{"compound": "Ba2O12Pd2SeTe", "space_group": "C2", "method": "DFT-PBEsol", "enthalpy of formation [eV/atom]": -1.36}
{"compound": "K2MoO4", "space_group": "Fd-3m", "method": "DFT-PBEsol", "enthalpy of formation [eV/atom]": -2.10, "measured": "K2MoO4 (C2/m): formation enthalpy = -1498.7 kJ/mol (298 K)"}